With DD-PBE0 on HSE06 geometries, we obtain for a P–F defect pair (P(Si)–F(C)) in 4H-SiC (4H crystal, complex on hexagonal (h) silicon and cubic (k) carbon sites, Q = +1, electron spin 1/2, roughly C1 geometry) a total spin population on the C atoms of 0.22 electrons, a total spin population on the F atoms of 0.07 electrons, a total spin population on the P atoms of 0.09 electrons and a total spin population on the Si atoms of 0.62 electrons.
Calculations on a vacancy–C defect pair (v(Si)–C(Si)) in alpha-quartz SiO₂ (P3₂21) (defect charge -3, electron spin 1/2, point symmetry ~C1) with r²SCAN on HSE06 geometries (remark: HSE06, which gave the structure, may spread the hole too far) yield a total spin population on the C atoms of 0.00 electrons, a total spin population on the O atoms of 0.98 electrons and a total spin population on the Si atoms of 0.02 electrons.
With r²SCAN on HSE06 geometries, we obtain for a Si–C defect pair (Si(Hf)–C(O)) in monoclinic HfO₂ (charge state +1, total spin 1/2, O site with CN = 4 (avg. O–Hf 2.20 Å), point group ≈ C1) (remark: this charge is never the stable one) a total spin population on the C atoms of 0.73 electrons, a total spin population on the Hf atoms of 0.03 electrons, a total spin population on the O atoms of 0.22 electrons and a total spin population on the Si atoms of 0.02 electrons.